Calculated properties

Cr_i in HfZrO4 [P21] (chemically ordered alloy) was studied in DFT (r2SCAN) (remark: a lower state may be missing), where its m_loc(Cr), q = +5, PAW-sphere projection equals 1.03 μ_B, its m_loc(Cr), q = +4, PAW-sphere projection equals 1.75 μ_B, its m_loc(Cr), q = +3, PAW-sphere projection equals 2.46 μ_B, its m_loc(Cr), q = +2, PAW-sphere projection equals 1.77 μ_B and its m_loc(Cr), q = -1, PAW-sphere projection equals 0.95 μ_B.